1. Sc2Te3 (space group P-31c): r²SCAN with spin–orbit coupling (remark: The undoped crystal's own electrons and holes change the coefficient by 10 μV/K or more up to 10¹⁸ per cm³ at 300 K, up to 10¹⁹ at 600 K and up to 10²⁰ at 900 K, and the second set's often at heavier doping and lower temperature too. Those values hang on the gap, and on giving electrons and holes the same relaxation time. r2SCAN usually makes a gap too narrow. HSE06 gives these bands a gap of 0.54 eV) intrinsic Seebeck coefficient along the a axis at 300 K 182 uV/K, intrinsic Seebeck coefficient along the a axis at 600 K 112 uV/K, intrinsic Seebeck coefficient along the a axis at 900 K 100 uV/K, undoped thermopower at 300 K with ∇T along c 310 uV/K, undoped thermopower at 600 K with ∇T along c 202 uV/K, undoped thermopower at 900 K with ∇T along c 156 uV/K
2. AlCrSbO6 (space group P42nm), at 600 K: r²SCAN+U cubic force at classical thermal amplitudes (% of harmonic) 18, 100 × τ_4ph⁻¹/τ_total⁻¹ for heat-carrying modes 4, off-diagonal contribution to lattice thermal conductivity in percent 10
3. C10H12O14Y2 (space group P-1), electrons in the conduction band: r²SCAN with spin–orbit coupling (remark: The electrons are so heavy that they may hop rather than move in bands, which the calculation assumes) thermoelectric power at 300 K and a carrier density of 1e+18 cm⁻³ -751 uV/K, thermoelectric power at 300 K and a carrier density of 1e+19 cm⁻³ -553 uV/K, thermoelectric power at 300 K and a carrier density of 1e+20 cm⁻³ -353 uV/K, thermoelectric power at 300 K and a carrier density of 1e+21 cm⁻³ -140 uV/K
4. Sb2O9S2 (space group P41212): DFT-r2SCAN (remark: signs depend on the cell's orientation) piezoelectric charge constant (d14) -18.8 pC/N